Formula, Symmetry, System, Theory, Remark, Result
wurtzite GaN, P6_3mc, "H_i–S_N, spin-polarized, total moment 1 μB at charge state +1 and 0 μB at charge state 0, not the lowest-energy structure but a metastable one at charge state +1", HSE06 + one-dimensional multiphonon theory, "one charge is never the lowest (negative U); the pair isn't bound at some charges; such values missed their lab check badly, and real capture can be far faster", "direct multiphonon-emission cross section for valence-band hole capture at 300 K, q = 0 8.9e-17 cm²; direct multiphonon-emission cross section for valence-band hole capture at 150 K, q = 0 9.4e-17 cm²; direct multiphonon-emission cross section for valence-band hole capture at 450 K, q = 0 1e-16 cm²; hole capture coefficient Cp at 300 K by direct multiphonon capture, initial charge state 0 9e-10 cm³/s; Ea(σp) near 300 K, q = 0 before capture 0.01 eV"
4H-SiC, P63mc, "Al on C's site, on the quasi-cubic site of C, net spin 1 μB at charge +4 and 2 μB at charge +3", HISS + one-dimensional multiphonon theory with HSE06 coupling, "it has rearranged away from the named sites; the spin is unsure; one vibration describes it poorly; an unsure charge correction; the repulsion is overstated; such values missed their lab check badly, and real capture can be far faster", "direct multiphonon-emission cross section for valence-band hole capture at 300 K, q = +3 4.1e-23 cm²"
monoclinic HfO2, P2_1/c, "Ta_Hf–Ba_Hf, spin-polarized, total moment 1 μB at charge state 0 and 0 μB at charge state -1, not the lowest-energy structure but a metastable one at charge state -1", HSE06 + one-dimensional multiphonon theory, "one charge is never the lowest (negative U); the host also self-traps holes; from an extrapolated curve; near or past the s-wave limit, so it only shows fast capture; such values missed their lab check badly, and real capture can be far faster", "direct multiphonon-emission cross section for valence-band hole capture at 300 K, q = -1 2.4e-14 cm²; direct multiphonon-emission cross section for valence-band hole capture at 150 K, q = -1 4.5e-14 cm²; direct multiphonon-emission cross section for valence-band hole capture at 450 K, q = -1 1.6e-14 cm²; hole capture coefficient Cp at 300 K by direct multiphonon capture, initial charge state -1 1.6e-07 cm³/s; Ea(σp) near 300 K, q = -1 before capture -0.02 eV"
beta-Ga2O3, -, "O_i–H_i, spin-polarized, total moment 1 μB at charge state 0 and 0 μB at charge state -1, not the lowest-energy structure but a metastable one at charge state -1", r²SCAN + one-dimensional multiphonon theory with HSE06 coupling, "one charge is never the lowest (negative U); the carrier changes its orbital on the way; depends on where the coupling is taken; such values missed their lab check badly, and real capture can be far faster", direct MPE electron capture cross section at 300 K (initial charge 0) 5.9e-17 cm²
rutile SnO2, P42/mnm, "Os on Sn's site, net spin 3 μB at charge +1 and 2 μB at charge 0", HISS + one-dimensional multiphonon theory with HSE06 coupling, "such values missed their lab check badly, and real capture can be far faster", direct MPE electron capture cross section at 300 K (initial charge +1) 6e-16 cm²